[LC-ωPBE-D3(BJ)/SMD//B3LYP-D4 with no outer waters] aqueous conversion of [Y(C3H3O4)(H2O)7]²⁺ (square antiprismatic, singlet, ligand bound by 1 carboxyl O, protonated at carboxyl O) to [Y(C3H3O4)(H2O)8]²⁺ (tricapped trigonal prismatic, singlet, ligand bound by 1 carboxyl O, protonated at carboxyl O), balanced by liquid water; ligand, in any protonation state: malonate (remark: not checked against measurements): standard Gibbs energy change at 25 °C = 27.8 kJ/mol
[r2SCAN-D4/SMD//B3LYP-D4 with no outer waters] aqueous conversion of [Hf(C2H3O2)(OH)2(H2O)4]⁺ (distorted dodecahedral, singlet, ligand bound by 2 carboxyl O) to [Hf(C2H3O2)(OH)2(H2O)2]⁺ (octahedral, singlet, ligand bound by 2 carboxyl O), balanced by liquid water; ligand, in any protonation state: acetate (remark: not checked against measurements): standard Gibbs energy change at 25 °C = 7.3 kJ/mol
[PBE0-D3(BJ)/SMD//B3LYP-D4 with no outer waters] aqueous conversion of [Ge(C6H4O2)2(OH)(H2O)]⁻ (octahedral, singlet, ligand bound by 4 phenolic O) to [Ge(C6H4O2)2(OH)]⁻ (trigonal bipyramidal, singlet, ligand bound by 4 phenolic O), balanced by liquid water; ligand, in any protonation state: catecholate (remark: not checked against measurements): standard Gibbs energy change at 25 °C = -25.6 kJ/mol
[r2SCAN-D4/SMD//B3LYP-D4 with no outer waters] aqueous conversion of [Te(C4H4O6)(OH)2] (seesaw, singlet, ligand bound by 1 alcohol O and 1 carboxyl O, protonated at alcohol O and carboxyl O) to [Te(C4H4O6)(OH)2(H2O)] (square pyramidal, singlet, ligand bound by 1 alcohol O and 1 carboxyl O, protonated at alcohol O and carboxyl O), balanced by liquid water; ligand, in any protonation state: L-tartrate (remark: not checked against measurements): standard Gibbs energy change at 25 °C = 8.8 kJ/mol